| Compound | System | Method | Remark | Result |
|---|---|---|---|---|
| diamond (carbon) | complex formed by magnesium at a substitutional site and arsenic at a substitutional site (MgC–AsC), charge +1, atom: Mg with 9 C at 1.84 to 2.11 Å and 1 As at 2.21 Å, part of the defect | r²SCAN ΔSCF | such values missed their lab check, which had only other elements; one k-point can split like atoms by about 0.3 eV; the frozen core may make Mg's shifts 10 to 20% too large | Mg 2p BE shift referenced to the magnesium-on-carbon defect with charge -2 5.93 eV; initial-state contribution to the Mg 2p core-level shift relative to substitutional Mg on the C site in charge state -2 5.85 eV; Mg 2p XPS shift due to final-state effects (referenced to magnesium substituting for carbon in the -2 charge state) 0.08 eV |
| m-hafnium oxide | complex formed by a zirconium dopant on a hafnium site and a magnesium dopant on a hafnium site (ZrHf–MgHf), charge 0, atom: Mg with 7 O at 2.03 to 2.33 Å, part of the defect | r²SCAN ΔSCF | such values missed their lab check, which had only other elements; the frozen core may make Mg's shifts 10 to 20% too large | Mg 2p BE shift referenced to the magnesium-on-hafnium defect with charge -2 0.61 eV; initial-state contribution to the Mg 2p core-level shift relative to substitutional Mg on the Hf site in charge state -2 0.61 eV; Mg 2p XPS shift due to final-state effects (referenced to magnesium substituting for hafnium in the -2 charge state) 0.00 eV |
| monoclinic zirconia | complex formed by a scandium dopant on a zirconium site and a magnesium dopant on a zirconium site (ScZr–MgZr), charge -1, atom: Mg with 7 O at 2.04 to 2.32 Å, part of the defect | HSE06 ΔSCF on r²SCAN geometries | such values missed their lab check, which had only other elements; the frozen core may make Mg's shifts 10 to 20% too large | Mg 2p BE shift referenced to the magnesium-on-zirconium defect with charge -2 0.36 eV |
| w-aluminum nitride | complex formed by a silicon dopant on an aluminum site and a magnesium dopant on an aluminum site (SiAl–MgAl), charge 0, atom: Mg with 4 N at 2.01 to 2.07 Å, part of the defect | HSE06 ΔSCF on r²SCAN geometries | such values missed their lab check, which had only other elements; the frozen core may make Mg's shifts 10 to 20% too large | Mg 2p BE shift referenced to the magnesium-on-aluminum defect with charge -1 0.65 eV |